Within DFT (PBE), CdHgSeTe (P3m1) (remark: doubtful) is found to have a shear modulus (Hill average) of 11.76 GPa, a Young's modulus (Hill average) of 31.97 GPa, an elastic constant C11 of 53.25 GPa, an elastic constant C12 of 33.08 GPa, an elastic constant C13 of 25.63 GPa and an elastic constant C33 of 65.83 GPa.